Calculated properties

At the r²SCAN+rVV10 level, the reaction O-GaCl2* + H2O → O-GaCl(OH)* + HCl (co-reactant's ligand exchange; following O-H* + GaCl3 → O-GaCl2* + HCl; the grafted Ga is bonded to one O and two OH of the surface) on hydroxylated β-Ga2O3(010) with a terminal-OH coverage of 5.8 per nm² and a bridging-OH coverage of 5.8 per nm² (in-plane supercell area 1.37 nm²) (remark: the saddle may be that of another motion) shows a zero-point correction to the activation barrier (from the adsorbed state) of -0.04 eV and a zero-point correction to the transition-state energy (relative to the separated reactants) of 0.09 eV. At the HSE06 (partly with r²SCAN force constants) + T-matrix and Boltzmann transport level, a substitutional Ru impurity at the Ga site in gallium monophosphide (net charge +1 per defect, number density 1 x 10^20/cm^3, scattering by free charge carriers excluded) (remark: the same calculation in r2SCAN missed its lab check on dopants that give free carriers; from a small supercell, whose images affect the defect strongly) shows a mean phonon-defect scattering rate from the mass change alone (0.5 THz) of 0.0018 ns⁻¹, a mean phonon-defect scattering rate from the mass change alone (1 THz) of 0.035 ns⁻¹, a mean phonon-defect scattering rate from the mass change alone (1.5 THz) of 0.25 ns⁻¹, a mean phonon-defect scattering rate from the mass change alone (2 THz) of 1.5 ns⁻¹ and a mean phonon-defect scattering rate from the mass change alone (3 THz) of 19 ns⁻¹. According to HISS, H at an interstitial site in low-density amorphous InGaZnO4, ρ = 4.75 g cm⁻³ (simulation cell of 168 atoms, sample ID 4) (remark: a learned potential made the glass; the activation energy is too high, to judge by measurements) has a long-range migration barrier from the deepest site (charge +1) of 1.33 eV. At the r²SCAN+rVV10 level, a free-standing (001) slab of polar orthorhombic (Pca21) Hf0.5Zr0.5O2 with 6 cation layers (polar axis along c, alternating Hf/Zr layers, uptake of 2 H2O per 26 Å² on each face, face polarity labels taken from the as-cut slab) (remark: not checked against measurements; the film left that phase as it relaxed, and what it became depends on the search) shows a mean bond length of O bound to 3 cations (at the polarization's positive face) of 2.09 Å and a mean Bader charge of O bound to 3 cations (at the polarization's positive face) of -1.30 e. According to HSE06 ΔSCF on r²SCAN+rVV10 geometries, a surface O atom (bonded to 2 H and Hf; donating an H bond to O; 0.3 Å below the adsorbate-free surface's top heavy atom) beside reacted HBr (split into Br (on Hf) and H (on O)) on hydroxylated m-HfO2(-111) surface with terminal OH, bridging OH and H2O coverages of 2.3, 2.3 and 2.3 nm⁻² (coverage 0.76 × 10¹⁴ cm⁻²) (remark: its lab check passed, but had no case like this; other products may be lower) has a core-level O 1s binding energy (from the vacuum level of the adsorbate-free surface, calibrated to one measured line) of 538.44 eV and a core-level O 1s binding-energy shift (relative to the substrate's own line) of 3.71 eV. At the HSE06 on r²SCAN geometries level, an O atom (bonded to 2 In and 2 Ga; 2.69 Å from the defect) at an O vacancy holding two H (charge +2; as one H on metal and a hydroxyl; the missing O was bonded to 3 Ga; nearest metals Ga at 1.9 Å, Ga at 2.2 Å, Ga at 2.3 Å, In at 3.5 Å and Ga at 3.7 Å) in amorphous In-Ga oxide (In:Ga = 1:5) (remark: such values missed their lab check; a learned potential made the glass) shows a quadrupole coupling C_Q of ¹⁷O of -1.95 MHz. At the rev-vdW-DF2 level, the band of the in-plane vibration of H bonded to three Ru (the lower in wavenumber of 2 such; one mode per cell) at the reacting site before the step SiH3* → SiH2* + H* (earlier: SiH4 dissociates at its bond to H) on pristine Ru(0001) slab (1.0 nm² per periodic cell) (remark: not checked against measurements; other bonds also changed, which the equation doesn't show) shows an infrared intensity (per cell, field normal to the surface) of 0.0 km/mol. According to r²SCAN+rVV10//rev-vdW-DF2, dissociation of adsorbed HCO into CO* and H* on Al-terminated NiAl(100) (remark: the same calculation in rev-vdW-DF2 missed its lab check) has an activation barrier from the adsorbed reactant of 1.85 eV. According to PBE0-D3(BJ)/SMD//B3LYP-D4, HF-induced Sn–O bond scission in SnF3-OSi(OH)3 (a cluster representing tin silicate) in water (3 additional explicit H₂O, etchant at 1 mol L⁻¹, path starting with binding of the new group at the metal center) (remark: this method missed its lab check; includes the metal's uptake of water; the metal may hold too few waters; forms with a further bridge, which can be much lower, were left out) has a Gibbs energy of the reactant complex relative to the separated reactants (25 °C) of -99.4 kJ/mol, a Gibbs energy of the first transition state relative to the separated reactants (Sn-F forms, 25 °C) of -45.5 kJ/mol, a Gibbs energy of the first intermediate relative to the separated reactants (with the bond whole and a new group other than water on the metal, 25 °C) of -111.7 kJ/mol, a Gibbs energy of the second transition state relative to the separated reactants (H transfer, 25 °C) of -106.8 kJ/mol, a Gibbs energy of the second intermediate relative to the separated reactants (with the bond whole and a new group other than water on the metal, 25 °C) of -115.7 kJ/mol and a Gibbs energy of the third transition state relative to the separated reactants (Sn-O breaks, 25 °C) of -55.3 kJ/mol. At the r2SCAN meta-GGA level, an O atom (bonded to 2 In and 1 Zn; to 2 In and 2 Zn without the defect; 3.33 Å from the defect) at interstitial H (charge +1; as a hydroxyl; nearest metals Zn at 2.4 Å, In at 2.5 Å, Zn at 2.5 Å, In at 2.6 Å and Zn at 3.0 Å) in a-In-Zn-O (cation ratio In:Zn = 1:3) (remark: such values missed their lab check; a learned potential made the glass) shows a quadrupole coupling C_Q of ¹⁷O of 2.78 MHz and a field-gradient asymmetry η of 0.68. According to r2SCAN meta-GGA, an In atom (bonded to 5 O; 3.25 Å from the defect) at interstitial H (charge -1; as H on metal; nearest metals Zn at 1.7 Å, Zn at 1.8 Å, Ga at 3.1 Å, Zn at 3.1 Å and Ga at 3.2 Å) in amorphous In-Ga-Zn oxide (In:Ga:Zn = 3:2:1) (remark: such values missed their lab check, which had only other elements; a learned potential made the glass; usually not the lowest form at this charge; the sign means little, as η is near 1) has a quadrupole coupling C_Q of ¹¹⁵In of 152 MHz and a field-gradient asymmetry η of 0.96. At the rev-vdW-DF2//r²SCAN+rVV10 level, the etch step (*Ge)GeI3 → *GeI + GeI2(g) (GeI2 leaving; once the site has reacted with 2 HI) on H/Ge(100)-(2×1) with H-Ge-Ge-H dimers (A_cell = 1.28 nm²) (remark: r2SCAN+rVV10 missed its lab check on barriers; may include the relief of strain in an etched pit) shows a reverse barrier (from the adsorbed products) of 0.27 eV. According to LAK on r²SCAN geometries, an H atom (neighbours In at 1.78 Å (which has 4 O), In at 2.02 Å (5 O); nearest O at 2.70 and 2.85 Å) at an O vacancy holding one H (charge +1; as H on metal; the missing O was bonded to 3 In; nearest metals In at 2.0 Å, In at 2.3 Å, In at 3.4 Å, In at 3.6 Å and In at 3.8 Å) in amorphous In-Zn oxide (In:Zn = 2:1) (remark: such values missed their lab check, which had only other elements; a learned potential made the glass) has a quadrupole coupling C_Q of ²H of 0.059 MHz and a field-gradient asymmetry η of 0.33. At the HSE06 hybrid DFT level, Mg on Al's site next to Si on Al's site in rhombohedral LaAlO3 [R-3c] (in its lowest form at each charge) (remark: rough, as the host's stress is far from linear; the supercell may bias an open shell's anisotropy; not checked against measurements) shows a change in formation energy at a hydrostatic volume change of -1.5% (charge +1, Fermi level at the valence band top) of 56 meV, a change in formation energy at a hydrostatic volume change of +1.5% (charge +1, Fermi level at the valence band top) of -61 meV, a change in formation energy at +2% biaxial strain in the (001) plane (charge +1, Fermi level at the valence band top) of -149 meV, a change in formation energy at -1% strain under uniaxial stress along [100] in the most favourable orientation (charge +1, Fermi level at the valence band top) of 104 meV and a change in formation energy at +1% strain under uniaxial stress along [100] in the most favourable orientation (charge +1, Fermi level at the valence band top) of 15 meV. At the DD-RSH-CAM level, a substitutional Cd impurity at the Al site in YAG (yttrium aluminium garnet) (site 16a, first coordination shell 6 × O, average site–O distance 1.92 Å) (remark: a lower state may be missing; a charge may not be stable; this method missed its lab check on levels) shows a zero phonon line (electron capture at charge 0) of 6.21 eV, a relaxation energy (electron capture at charge 0) of 0.87 eV, a mean phonon energy (electron capture at charge 0) of 77 meV, a lower bound on the Huang Rhys factor (electron capture at charge 0) of 11.3, a classical barrier to nonradiative capture (electron capture at charge 0) of 8.21 eV and an emission peak if radiative (electron capture at charge 0) of 5.34 eV. According to PBEsol on r²SCAN+rVV10 geometries, an isolated slab with 6 metal-atom layers built from bulk P21/c ZrO2 in the (111) orientation (2 Zr of the second cation layer replaced by Gd, with 1 O vacancy, per 49 Å² cell, no adsorbates) (remark: not checked against measurements) has a solution energy (taking up bixbyite Gd2O3 and giving off monoclinic ZrO2) of 0.052 eV per Gd and a change on doping in the vacuum-level step (face near the dopants minus far face) of -0.66 eV.